HSE06, on the structure from r²SCAN run on GaMo₄S₄Se₄ (F4̄3m) finished: clamped-ion dielectric permittivity ε(∞) = 9.88
hybrid DFT (HSE06) run on Ba₂O₅W (Pnma) finished: clamped-ion dielectric permittivity ε(∞) = 3.94, lowest optical phonon frequency at Γ = -18 cm^-1, frequency of the highest optical mode at the Γ point (LO–TO splitting included) = 869 cm^-1
HSEsol run on ZnAl3As3S (Pmn21) finished: clamped-ion dielectric permittivity ε(∞) = 7.62, lowest optical phonon frequency at Γ = 61 cm^-1, frequency of the highest optical mode at the Γ point (LO–TO splitting included) = 419 cm^-1
r²SCAN+U run on TiOTe (P213) finished: clamped-ion dielectric permittivity ε(∞) = 18.55, lowest optical phonon frequency at Γ = 89 cm^-1, frequency of the highest optical mode at the Γ point (LO–TO splitting included) = 433 cm^-1